DFT results

Cl6Cs2HgPb (space group Fm-3m), -1.2% uniaxial strain along [111] by HSE06 => theoretical smallest direct gap 3.157 eV, harmonic average of the effective mass of holes over crystal directions 0.474 m₀, strain energy per atom 0.425 meV atom⁻¹, uniaxial tensile stress (negative in compression) -0.277 GPa
AlAs5Ga6N2 (space group Cm), on the lattice of Ga6AlN2P5 by LDA => theoretical smallest direct gap 0.414 eV